Calculated properties

MVS predicts that Hf₂Si [I4/mcm] has a density of states within about 0.4 eV of the Fermi level of 0.339 states/eV per atom.